Calculated properties

crystal & symmetry & case & functional & remark & result \\
\hline
trigonal V2N & P-31m, no. 162 & Si solute, Δμ_i ≤ 0 and vacancy E_f ≥ 0 as the only bounds on the rich limits, no limits from other compounds & r²SCAN & this method missed its lab check & equilibrium activation energy of diffusion by V vacancies, from its most stable site (V-rich) 5.32 eV; equilibrium activation energy of diffusion by V vacancies, from its most stable site (N-rich) 3.21 eV \\
protonolysis reaction TiH3I(g) + H2(g) → TiH4(g) + HI(g) & - & - & collision-limit rate theory on PW6B95-D3(BJ)//ωB97X-D3(BJ) & the same calculation in ωB97M-V missed its lab check on rates; no saddle was found, and the real rate may be far lower & log10 of an upper bound on the rate constant in cm³ molecule⁻¹ s⁻¹ (100 °C, high-pressure limit) -35.5; log10 of an upper bound on the rate constant in cm³ molecule⁻¹ s⁻¹ (200 °C, high-pressure limit) -29.9; log10 of an upper bound on the rate constant in cm³ molecule⁻¹ s⁻¹ (300 °C, high-pressure limit) -26.3; log10 of an upper bound on the rate constant in cm³ molecule⁻¹ s⁻¹ (400 °C, high-pressure limit) -23.7 \\
freestanding (101)-oriented ZrO2 thin film 8 cation layers thick, cut from the ferroelectric orthorhombic Pca2_1 phase & - & P ∥ c, 3 × (O → NH) per face, 37 Å² cell & r2SCAN+rVV10 & not checked against measurements; it may have no barrier to the lower form; only metastable & mean bond length of N bound to 4 cations (inside the film) 2.15 Å; mean Bader charge of N bound to 4 cations (inside the film) -1.66 e \\
vapor-phase conversion of MoH(O)2Cl and BH3 into MoH2(O)2 and BH2Cl by exchange of ligands & - & - & CCSD(T)//ωB97X-D3(BJ) & not checked against measurements & reaction enthalpy at 298 K 56.7 kJ/mol \\
diamond cubic Si & - & Pt_Si-O_i, total magnetic moment 0 μB for q = 0 and 1 μB for q = -1 & HISS & from an extrapolated curve; such barriers missed their lab check, and real ones can be far lower & classical capture barrier from the configuration-coordinate curves (hole capture at charge -1) 1.75 eV \\
perovskite cell of 8 BaTiO3 units with co-substitution of 1 Ba by Y and 1 Ti by Al & - & monoclinic Cm, one special quasirandom structure, stress-free, pseudocubic axes a ≤ b ≤ c & PBEsol on r2SCAN+rVV10 geometries & this method missed its lab check & optical permittivity along a 6.00; optical permittivity along b 6.00; optical permittivity along c 5.67 \\
V_Si-2H complex near the HfO2/Si(001) interface & - & 3.1 Å below the upper HfO2/Si(001) interface (interface 1), in the Si & r²SCAN & one site in one model; includes a wider rearrangement of the stack; its rebonding leaves an atom further out short of a bond; not checked against measurements & binding energy (positive if bound) relative to 2 free H atoms (Fermi level at the VBM of Si) 5.17 eV; binding energy (positive if bound) relative to 2 free H atoms (Fermi level at mid-gap of Si) 5.92 eV \\
amorphous Ga2O3 & - & O atom (bonded to 3 Ga; 2.90 Å from the defect) at interstitial H (charge -1; as a hydroxyl; nearest metals Ga at 2.5 Å, Ga at 2.6 Å, Ga at 3.1 Å, Ga at 3.1 Å and Ga at 3.2 Å) & r²SCAN & such values missed their lab check; a learned potential made the glass; metals trap two of the electrons; includes a lasting rearrangement of the glass & quadrupole coupling C_Q of ¹⁷O 3.79 MHz; field-gradient asymmetry η 0.67 \\